tetragonal Ti₄NiZn [P4/mmm, #123]
functional: DFT-r2SCAN
mean interband ε2 from 800 to 2500 nm: 39

orthorhombic Ta₂Ni₂Ga [Cmmm, #65]
functional: DFT-r2SCAN
shear modulus: 75.3 GPa
Young's modulus: 201 GPa
Poisson ratio: 0.34
density: 13 g/cm³
hydrostatic bulk modulus: 204 GPa
universal anisotropy index: 0.64